Computed values

formula & system & theory & remark & result \\
\hline
ZrO$_2$($\bar{1}$11) (monoclinic), fluorinated, 18.0 F per nm² & etch step HCl(g) → Cl (on 1 Zr) + H (on 1 O), with the surface's Zr-F, Zr-F and Zr-F formed, and F-Zr, Zr-F and Zr-F parted (HCl splitting its H-Cl bond, starting over Zr and O), 1.33 nm² surface cell & r2SCAN+rVV10 & the saddle covers only a later part of the step; the surface is metastable, as it has a lower form; charges from the smooth valence density & q$_{Bader}$(reacting O) at the TS -1.31 e; q$_{Bader}$(reacting Zr) at the TS 2.77 e; q$_{Bader}$(reacting Cl) at the TS -0.53 e; q$_{Bader}$(reacting H) at the TS 0.55 e \\
the reaction Sc(MeCp)3* → Sc(MeCp)2* + (MeCp)* on Al/Sc-terminated Al3Sc(111) precovered with 3.4 C2H5 per nm² & 2.03 nm² cell & harmonic transition-state theory on r2SCAN+rVV10//rev-vdW-DF2 & the same calculation in rev-vdW-DF2 missed its lab check on clean surfaces' barriers; the barrier may be too high, as the path starts above the reactants' lowest state; only an estimate, as no saddle converged; may be too fast, as any rise to the separated fragments isn't counted & log10 of the reactive sticking probability at 300 °C, assuming no blocking by the layer -12.8 \\
reaction Al(dmap)(CH3)2* → Al(CH3)2* + dmap* on Ni(111) & dmap: 1-dimethylamino-2-propoxide & rev-vdW-DF2 & this method puts whole depositions too far uphill; a pose with a barely broken bond is lower & surface reaction energy ΔE, each adsorbate in its own cell -0.10 eV \\
surface reaction in which Ir(cod)(Cp)* and O* give Ir(cyclo[CCH$_2$CH$_2$CHCHCH$_2$CH$_2$CH])(Cp)* and OH* on an Ir(100) slab & cod: 1,5-cyclooctadiene & RPBE//rev-vdW-DF2 & a lower path, on which other bonds change too, may exist; a much lower path may exist & activation barrier from reactants adsorbed at infinite separation 1.99 eV \\